First-principles data

SrSbS3 (Pnma) by DFT (r2SCAN) → interband ε2 at 3 eV 6.0, interband ε2 at 5 eV 11